Computed values

compound	system	theory	remark	result
a-InGaZnO (In:Ga:Zn = 4:2:3)	O atom (bonded to 1 Ga and 2 Zn at 1.80 to 2.03 Å), defect-free quenched configuration #3	HSE06 on r2SCAN geometries	such values missed their lab check; a learned potential made the glass	quadrupole coupling C_Q of ¹⁷O 4.86 MHz
a-InGaZnO (In:Ga:Zn = 2:1:1)	O atom (bonded to 1 In, 1 Ga and 2 Zn at 1.92 to 2.11 Å), defect-free quenched configuration #1	r2SCAN with semicore states	such values missed their lab check; a learned potential made the glass	quadrupole coupling C_Q of ¹⁷O 2.87 MHz
a-InGaZnO (In:Ga:Zn = 1:1:4)	O atom (bonded to 2 In and 2 Zn; to 1 In and 3 Zn without the defect; 2.70 Å from the defect) at an O vacancy (charge +2; the missing O was bonded to 2 In, 1 Ga and 1 Zn; nearest metals In at 1.9 Å, Zn at 2.0 Å, Ga at 2.4 Å, In at 2.6 Å and Zn at 3.2 Å)	HSE06 on r2SCAN geometries	such values missed their lab check; a learned potential made the glass; the sign means little, as η is near 1	quadrupole coupling C_Q of ¹⁷O -2.69 MHz
amorphous InGaZnO4	O atom (bonded to 1 Ga and 3 Zn; 2.71 Å from the defect) at an O vacancy (charge +2; the missing O was bonded to 2 Ga and 1 Zn; nearest metals Zn at 1.8 Å, Ga at 2.2 Å, Ga at 2.3 Å, Zn at 2.9 Å and Zn at 3.4 Å)	HSE06 on r2SCAN geometries	such values missed their lab check; a learned potential made the glass	quadrupole coupling C_Q of ¹⁷O -1.43 MHz
a-InGaZnO (In:Ga:Zn = 1:3:2)	O atom (bonded to 3 Ga at 1.86 to 1.89 Å) (the lower in coupling of 2 such), defect-free quenched configuration #4	HSE06 on r2SCAN geometries	such values missed their lab check; a learned potential made the glass	quadrupole coupling C_Q of ¹⁷O 6.22 MHz
amorphous In-Ga-Zn oxide (In:Ga:Zn = 5:1:6)	O atom (bonded to 2 In and 2 Zn; 3.73 Å from the defect) at an O vacancy (charge +2; the missing O was bonded to 1 In and 3 Zn; nearest metals Zn at 1.8 Å, Zn at 2.4 Å, Zn at 2.5 Å, Zn at 2.9 Å and In at 3.2 Å)	DFT (r2SCAN)	such values missed their lab check; a learned potential made the glass	quadrupole coupling C_Q of ¹⁷O -2.30 MHz; field-gradient asymmetry η 0.47
amorphous InGaO_x (In/Ga = 3/1)	O atom (bonded to 3 In; 3.04 Å from the defect) at interstitial H (charge +1; as a hydroxyl; nearest metals In at 2.4 Å, Ga at 2.6 Å, In at 2.7 Å, In at 2.9 Å and Ga at 3.2 Å)	HSE06 on r2SCAN geometries	such values missed their lab check; a learned potential made the glass	quadrupole coupling C_Q of ¹⁷O -4.21 MHz
amorphous In-Ga-Zn oxide (In:Ga:Zn = 1:1:2)	O atom (bonded to 1 In, 1 Ga and 2 Zn; 2.44 Å from the defect) at an O vacancy (charge +2; the missing O was bonded to 1 In, 1 Ga and 2 Zn; nearest metals Zn at 2.4 Å, In at 2.4 Å, Zn at 2.6 Å, Ga at 2.8 Å and Ga at 3.6 Å)	LAK on r2SCAN geometries	such values missed their lab check; a learned potential made the glass; includes a lasting rearrangement of the glass; the sign means little, as η is near 1	quadrupole coupling C_Q of ¹⁷O -1.78 MHz
a-InGaZnO (In:Ga:Zn = 3:1:1)	O atom (bonded to 4 In at 2.15 to 2.30 Å), defect-free quenched configuration #2	LAK on r2SCAN geometries	such values missed their lab check; a learned potential made the glass	quadrupole coupling C_Q of ¹⁷O 3.35 MHz
a-InGaZnO (In:Ga:Zn = 5:1:3)	O atom (bonded to 4 In at 2.06 to 2.23 Å), defect-free quenched configuration #3	r2SCAN with semicore states	such values missed their lab check; a learned potential made the glass	quadrupole coupling C_Q of ¹⁷O 1.72 MHz
amorphous In-Zn oxide (In:Zn = 5:1)	O atom (bonded to 3 In at 2.09 to 2.16 Å), defect-free, quenched sample 2	r2SCAN with semicore states	such values missed their lab check; a learned potential made the glass	quadrupole coupling C_Q of ¹⁷O -1.86 MHz
amorphous In-Ga oxide (In:Ga = 1:1)	O atom (neighbours Ga at 1.86 Å (which has 4 O), Ga at 1.91 Å (5 O), In at 2.14 Å (5 O); 2.58 Å from the defect) at interstitial H (charge -1; as H on metal; nearest metals In at 1.8 Å, Ga at 2.1 Å, In at 2.3 Å, Ga at 3.3 Å and In at 3.4 Å)	DFT (r2SCAN)	such values missed their lab check; a learned potential made the glass; usually not the lowest form at this charge	quadrupole coupling C_Q of ¹⁷O -3.78 MHz; field-gradient asymmetry η 0.58
a-InGaZnO (In:Ga:Zn = 2:1:3)	O atom (bonded to 2 In, 1 Ga and 1 Zn; 3.07 Å from the defect) at an O vacancy holding two H (charge 0; as two H on metals; the missing O was bonded to 1 In, 1 Ga and 2 Zn; nearest metals Ga at 1.9 Å, Zn at 2.1 Å, Zn at 2.1 Å, In at 2.4 Å and Zn at 3.3 Å)	HSE06 on r2SCAN geometries	such values missed their lab check; a learned potential made the glass	quadrupole coupling C_Q of ¹⁷O -1.63 MHz
a-InGaZnO (In:Ga:Zn = 3:1:2)	O atom (bonded to 2 In, 1 Ga and 1 Zn; 3.20 Å from the defect) at an O vacancy holding two H (charge 0; as two H on metals; the missing O was bonded to 4 In; nearest metals In at 1.9 Å, In at 2.2 Å, In at 2.4 Å, In at 2.4 Å and Ga at 3.4 Å)	DFT (r2SCAN)	such values missed their lab check; a learned potential made the glass	quadrupole coupling C_Q of ¹⁷O -2.82 MHz; field-gradient asymmetry η 0.76
amorphous In-Ga-Zn oxide (In:Ga:Zn = 1:3:6)	O atom (bonded to 1 Ga and 2 Zn at 1.80 to 1.96 Å), defect-free, quenched sample 1	DFT (r2SCAN)	such values missed their lab check; a learned potential made the glass	quadrupole coupling C_Q of ¹⁷O 4.50 MHz; field-gradient asymmetry η 0.56
non-crystalline Ga₂O₃	O atom (bonded to 3 Ga at 1.81 to 1.90 Å), defect-free quenched configuration #4	LAK on r2SCAN geometries	such values missed their lab check; a learned potential made the glass	quadrupole coupling C_Q of ¹⁷O 4.85 MHz